Computed values

monoclinic HfO2 in P21/c, Y on Hf's site next to interstitial H, charge +1, spin 1/2, about C1 symmetry; r²SCAN on HSE06 geometries; integrated spin density summed over all H sites: 0.00 electrons; integrated spin density summed over all Hf sites: -0.04 electrons; integrated spin density summed over all O sites: 1.05 electrons; integrated spin density summed over all Y sites: 0.00 electrons